| crystal | space group | case | method | longitudinal elastic constant supplied to AMSET [GPa] |
|---|---|---|---|---|
| monoclinic Cu<sub>2</sub>SiS<sub>3</sub> | Cc | - | strained cells' stresses (r2SCAN) | 141 |
| Cu<sub>2</sub>GaAlO<sub>4</sub> | P-3m1 | temperature: 300, bands: hse06, carriers: holes, doping: 19 | strained cells' stresses (r2SCAN) | 282 |
| HgGa4As4Se | R3m | - | strained cells' stresses (r2SCAN+rVV10) | 121 |
| AgGaTeSe | I2<sub>1</sub>2<sub>1</sub>2<sub>1</sub> | - | strained cells' stresses (r2SCAN+rVV10) | 73 |